Calculated properties

Calculations on trigonal ordered In0.25Ga0.75S in P3m1 with r2SCAN+D3(BJ) (remark: doubtful: it includes the strain energy of another functional's geometry) yield a formation energy of -0.77 eV per atom.
Calculations on cubic BaBF4I in F-43m with revPBE yield a V/N of 21.3 Å^3/atom.